When a Si atom (bonded to 4 O, and to Ru of the surface) of intact adsorbed Si(OEt)4 on clean RuAl(110) slab (1.00 nm⁻² coverage) is calculated with RPBE ΔSCF on r2SCAN+rVV10 geometries (remark: not checked against measurements; at best metastable, as a reacted form is lower), the core-level Si 2p3/2 binding-energy shift (relative to Si bonded to 4 O in gaseous Si(OEt)4, after adding the adsorbate-free surface's work function) is -1.49 eV.
We ran r2SCAN ΔSCF on r2SCAN+rVV10 geometries on a Si atom (bonded to H, and to 2 Si and 2 Ti of the surface) of intact adsorbed Si2H6 on pristine (001) facet of C54-type TiSi$_{2}$ (0.64 nm⁻² coverage) (remark: not checked against measurements; the thin slab distorts; the surface is metastable, as it has a lower form; partly dissociated, with a bond stretched by over 18%; at best metastable, as a reacted form is lower) and found that its Si 2p3/2 XPS chemical shift vs. Si bonded to 3 H and Si in Si$_{2}$H$_{6}$ vapor with the adsorbate-free substrate's work function added is -3.01 eV, its initial-state contribution to the Si 2p3/2 core-level shift relative to Si bonded to 3 H and Si in gas-phase Si$_{2}$H$_{6}$ (work function of the adsorbate-free surface added) is 0.32 eV and its final-state contribution ΔE$_{final}$ to the Si 2p3/2 BE shift from Si bonded to 3 H and Si in gaseous Si$_{2}$H$_{6}$ (vacuum-referenced by adding the adsorbate-free surface's work function) is -3.33 eV.
When a Si atom (bonded to 2 H and 2 N, and to Si of the surface) of intact adsorbed SiH2(NMe2)2 on bare (100)-oriented silicon surface with asymmetric dimers in a primitive (2×2) pattern (0.85 nm⁻² coverage) is calculated with PBEsol ΔSCF on r2SCAN+rVV10 geometries (remark: not checked against measurements; partly dissociated, with a bond stretched by over 18%), the core-level Si 2p3/2 binding-energy shift (relative to Si bonded to 2 H and 2 N in gaseous SiH2(NMe2)2) is -0.78 eV.
We ran r2SCAN ΔSCF on r2SCAN+rVV10 geometries on a Si atom (in a molecule with no bond to the surface; bonded to 3 O and C) of intact adsorbed SiPh(OMe)3 on a-SiO$_{2}$ functionalized with OH at 4.1 groups/nm² (0.69 nm⁻² coverage) (remark: not checked against measurements; one small patch, and a learned potential made the glass; the surface is metastable, as it has a lower form) and found that its core-level Si 2p3/2 binding-energy shift (relative to Si bonded to 3 O and C in gaseous SiPh(OMe)3) is 0.40 eV, its initial-state part of the Si 2p3/2 shift (relative to Si bonded to 3 O and C in gaseous SiPh(OMe)3) is 1.03 eV and its final-state (screening) part of the Si 2p3/2 shift (relative to Si bonded to 3 O and C in gaseous SiPh(OMe)3) is -0.63 eV.
When a Si atom (in C3H9Si; bonded to 3 C, and to N of the surface) of the adsorbed product of the step N-H* + SiMe3(NMe2) → N-SiMe3* + HNMe2 on amine-functionalized monoclinic HfO$_{2}$(001) bearing 3.8 bridging NH$_{2}$ and 3.8 bridging OH groups per square nanometer (0.95 nm⁻² coverage) is calculated with HSE06 ΔSCF on r2SCAN+rVV10 geometries (remark: not checked against measurements; the surface is metastable, as it has a lower form; the product may have lower forms), the Si 2p3/2 core-level shift relative to Si bonded to N and 3 C in gas-phase SiMe3(NMe2) is -1.13 eV.
When a Si atom (bonded to 4 Cl, and to N of the surface) of intact adsorbed SiCl4 on Si$_{3}$N$_{4}$(0001) (β phase, NH$_{2}$: 6.0 nm⁻², NH: 6.0 nm⁻²) (0.67 nm⁻² coverage) is calculated with PBEsol ΔSCF on r2SCAN+rVV10 geometries (remark: not checked against measurements), the XPS chemical shift of Si 2p3/2 vs. Si bonded to 4 Cl in SiCl$_{4}$(g) is -2.89 eV.
We ran r2SCAN ΔSCF on r2SCAN+rVV10 geometries on a Si atom (in ClHSi; bonded to H and Cl, and to 2 O of the surface) of the adsorbed product of the step O-H* + O-SiHCl2* → (O)2SiHCl* + HCl (earlier: SiHCl3 binds at O-H and loses Cl as HCl) on a-InGaZnO$_{4}$ functionalized with OH at 6.9 groups/nm² (0.86 nm⁻² coverage) (remark: not checked against measurements; one small patch, and a learned potential made the glass; the surface is metastable, as it has a lower form; the product may have lower forms) and found that its Si 2p3/2 XPS chemical shift with respect to Si bound to H and 3 Cl in gas-phase SiHCl$_{3}$ is -2.68 eV, its initial-state part of the Si 2p3/2 shift (relative to Si bonded to H and 3 Cl in gaseous SiHCl3) is -1.89 eV and its final-state (screening) part of the Si 2p3/2 shift (relative to Si bonded to H and 3 Cl in gaseous SiHCl3) is -0.79 eV.
We ran HSE06 ΔSCF on r2SCAN+rVV10 geometries on a Si atom (in C3H7Cl2Si; bonded to C and 2 Cl, and to O of the surface) of reacted Si(nPr)Cl3 (split into C3H7Cl2Si (on O) and Cl (with no bond to the surface)) on a-Al$_{2}$O$_{3}$ functionalized with OH at 7.2 groups/nm² (0.90 nm⁻² coverage) (remark: not checked against measurements; one small patch, and a learned potential made the glass; the surface is metastable, as it has a lower form; other products may be lower) and found that its core-level Si 2p3/2 binding-energy shift (relative to Si bonded to C and 3 Cl in gaseous Si(nPr)Cl3) is -0.87 eV.
We ran PBEsol ΔSCF on r2SCAN+rVV10 geometries on a Si atom (bonded to 3 Ru of the surface) of reacted SiH2I2 (split into Si (on Ru), 2 × H (on Ru) and 2 × I (on Ru)) on bare Ru(0001) (coverage 0.99 per nm²) (remark: not checked against measurements; other products may be lower) and found that its chemical shift of the silicon 2p3/2 binding energy relative to Si with 2 H and 2 I neighbours in SiH$_{2}$I$_{2}$ vapour, with the surface's pre-adsorption work function added is -4.08 eV.
We ran PBEsol ΔSCF on r2SCAN+rVV10 geometries on a Si atom (in ClSi; bonded to Cl, and to 4 Mo of the surface; one of 2 alike) of reacted Si2Cl6 (split into 2 × ClSi (on Mo) and 4 × Cl (on Mo)) on pristine Mo(110) (0.89 nm⁻² coverage) (remark: not checked against measurements; other products may be lower) and found that its Si 2p3/2 XPS chemical shift vs. Si bonded to 3 Cl and Si in Si$_{2}$Cl$_{6}$ vapor with the adsorbate-free substrate's work function added is -4.71 eV.
We ran RPBE ΔSCF on r2SCAN+rVV10 geometries on a Si atom (bonded to 2 F, and to O and Ir of the surface) of intact adsorbed SiF2 on (2×2)-O_fcc/Ir(111) at θ_O = 0.25 (0.98 nm⁻² coverage) (remark: not checked against measurements; a bond of the surface opens) and found that its XPS chemical shift of Si 2p3/2 vs. Si bonded to 2 F in SiF$_{2}$(g) (adsorbate-free surface work function added) is -4.04 eV.
When a Si atom (bonded to 4 F, and to O of the surface) of intact adsorbed SiF4 on clean MgO(100) slab (0.71 nm⁻² coverage) is calculated with r2SCAN ΔSCF on r2SCAN+rVV10 geometries (remark: not checked against measurements), the XPS chemical shift of Si 2p3/2 vs. Si bonded to 4 F in SiF$_{4}$(g) is -3.00 eV, the initial-state contribution to the Si 2p3/2 core-level shift relative to Si bonded to 4 F in gas-phase SiF$_{4}$ is -1.18 eV and the screening term in ΔE$_{B}$(Si 2p3/2) relative to Si bound to 4 F in SiF$_{4}$(g) is -1.82 eV.
We ran HSE06 ΔSCF on r2SCAN+rVV10 geometries on a Si atom (in C3H9Si; bonded to 3 C, and to Ge of the surface) of the adsorbed product of the step Ge-H* + SiMe3(NMe2) → Ge-SiMe3* + HNMe2 on H-terminated Ge(100)-(2×1) (one H per dimer atom) (0.78 nm⁻² coverage) (remark: not checked against measurements; the product may have lower forms) and found that its Si 2p3/2 core-level shift relative to Si bonded to N and 3 C in gas-phase SiMe3(NMe2) is -1.37 eV.
We ran r2SCAN ΔSCF on r2SCAN+rVV10 geometries on a Si atom (bonded to 4 O) of intact adsorbed Si(OEt)4 on pristine Rh(111) (1.01 nm⁻² coverage) (remark: not checked against measurements; the hole is probably overscreened in this small cell) and found that its core-level Si 2p3/2 binding-energy shift (relative to Si bonded to 4 O in gaseous Si(OEt)4, after adding the adsorbate-free surface's work function) is 0.89 eV and its final-state (screening) part of the Si 2p3/2 shift (relative to Si bonded to 4 O in gaseous Si(OEt)4, after adding the adsorbate-free surface's work function) is -1.83 eV.
When a Si atom (bonded to 3 H and N) of intact adsorbed trisilylamine on clean NiSi(010) (Pnma setting, b the shortest axis) (0.89 nm⁻² coverage) is calculated with PBEsol ΔSCF on r2SCAN+rVV10 geometries (remark: not checked against measurements; the thin slab distorts; the surface is metastable, as it has a lower form; partly dissociated, with a bond stretched by over 18%; at best metastable, as a reacted form is lower), the Si 2p3/2 binding energy shift relative to Si bonded to 3 H and N in gas-phase SiH$_{3}$(NSi$_{2}$H$_{6}$), with the work function of the adsorbate-free surface added is -1.13 eV.